Zn₃PtMg₃Ge₂ (space group P6̄2m, No. 189) by LDA => volume 16.4 Å³ per atom
Al2SiTe (space group I-42d), +1.5% shear strain between [001] and [100] by r2SCAN (remark: without LO-TO splitting) => highest zone-center phonon 470 cm⁻¹